Calculated properties

Formula & Case & Functional & Remark & ¹⁷O quadrupole coupling constant (C_Q) [MHz] \\
\hline
am-InGaZnO$_{4}$ & O atom (bonded to 1 In, 1 Ga and 2 Zn at 1.91 to 2.25 Å), melt-quench model no. 4, without defects & r2SCAN with semicore states & such values missed their lab check; a learned potential made the glass & 3.35 \\